Simulation summary

[r2SCAN+rVV10] SbOF (Pnma): average electron effective mass = 0.63 mₑ
[r2SCAN+rVV10] LaC (C2/m, no. 12): color coordinate L* = 73, CIELAB a* (+ red, − green) = -1, CIELAB b* = 20, C* (CIELAB color) = 20
[r²SCAN] YIrIn (P-62m, no. 189): 5p-projected electron count per In site in the occupied bands = 2.1, indium 5p band centre (filled states only, Fermi level at zero) = -2.97 eV
[r2SCAN+U+rVV10] Cs2CoI5 (I4mm, no. 107): abs(m_spin) on Co (SOC) = 2.41 μB, total spin magnetic moment with spin-orbit coupling = 2.07 μB per formula unit
[r²SCAN] Tc2H (P-3m1, no. 164): Vzz at the Tc nucleus = -2.56 ×10²¹ V/m², EFG asymmetry parameter η at the Tc site = 0.00, Tc quadrupolar coupling constant CQ (absolute value) = 8.00 MHz, highest zero-field quadrupole resonance frequency of the Tc nuclei = 1.33 MHz, Vzz at the H nucleus = -0.06 ×10²¹ V/m², EFG asymmetry parameter η at the H site = 0.00
[r²SCAN] Mn2AgAl3 (P4/mmm, no. 123): nearest-neighbour bond length d(Mn–Al) = 2.63 Å, first-neighbor distance r(Ag–Ag) = 2.81 Å
[HSE] YNiO3 (R-3c): theoretical energy gap = 0.0 eV
[r²SCAN] IrZn8 (I4/mmm, no. 139), Mössbauer hyperfine parameters of 193Ir: isomer shift (IS) at the Ir site relative to Ir metal = -0.91 mm/s
[r²SCAN] Ho3Au3Sb4 (I-43d, no. 220): K/μ = 2.04, longitudinal sound velocity vL = 3.68 km s⁻¹, shear-wave speed cs = 2.00 km s⁻¹, average speed of sound = 2.23 km s⁻¹, Debye characteristic temperature = 231 K, minimum lattice thermal conductivity κ_min = 0.51 W/mK
[r²SCAN] Mg2Pt2Al (Immm): 5d-projected electron count per Pt site in the occupied bands = 9.3, platinum 5d band centre (filled states only, Fermi level at zero) = -3.85 eV, 3p-projected electron count per Al site in the occupied bands = 2.6, aluminum 3p band centre (filled states only, Fermi level at zero) = -3.90 eV
[r2SCAN+rVV10] BaCuSb2 (Cmcm): mean atoms-in-molecules (AIM) charge on Ba = 1.28 e, mean atoms-in-molecules (AIM) charge on Cu = -0.10 e, mean atoms-in-molecules (AIM) charge on Sb = -0.59 e
[r²SCAN] Ra2Mg(BO3)2 (R-3m, no. 166): theoretical energy gap = 5.1 eV